DFT results

Compound	Case	Method	Remark	Result
aminated monoclinic HfO2(001), with 3.8 bridging NH2 and 3.8 bridging OH per nm², then modified (added HF: 5.7 per nm²)	recoil ejection of F from the surface, F atom 2.32 Å below the topmost atom, with 1 F-Hf bond to the surface, recoil along the outward surface normal, 1.06 nm² cell, 0 K	r2SCAN molecular dynamics	not checked against measurements	outward kinetic energy left to the F once it has escaped (estimated after a recoil of 9.191 eV) 0.73 eV; outward kinetic energy left to the F once it has escaped (estimated after a recoil of 10.58 eV) 2.02 eV
Cl substituting for Mo at the coincidence interface of tetragonal MoSi2(110) with TiN(001)	A = 1.06 nm² per solute, coincidence lattice of 6:12 surface meshes, azimuthal rotation 1.7°, TiN strained by 2.7% and -3.8%	RPBE	not checked against measurements; an idealized interface, with no sites tried inside the TiN; the solute relaxes over 1 Å off that site	segregation energy from a substitutional site in bulk MoSi2 (negative if bound) (most stable site) -4.21 eV
scission of the Si-N bond of Si(NH2)F2-NHSiH3 (a Si3N4 model cluster) by H2PO4⁻ in aqueous solution	plus 3 explicit H2O, etchant conc. 1 M, proceeding associatively	ωB97M-V/C-PCM//B3LYP-D4	this method missed its lab check	Gibbs energy of the third intermediate relative to the separated reactants (adduct, 25 °C) 7.6 kJ/mol; Gibbs energy of the fourth transition state relative to the separated reactants (2 H transfers, 25 °C) -0.9 kJ/mol; Gibbs energy of the fourth intermediate relative to the separated reactants (adduct, 25 °C) -51.5 kJ/mol; Gibbs energy of the fifth transition state relative to the separated reactants (Si-N breaks, 25 °C) -23.2 kJ/mol; Gibbs energy of the product complex relative to the separated reactants (25 °C) -52.0 kJ/mol
SiH(CH3)3 adsorbed on the Ru(0001) surface precovered with 5.9 × 10^14 Cl atoms/cm²	periodic surface cell of 1.02 square nanometres	optB88-vdW//rev-vdW-DF2	the same calculation in rev-vdW-DF2 missed its lab check on clean surfaces	adsorption energy (negative if bound) -0.87 eV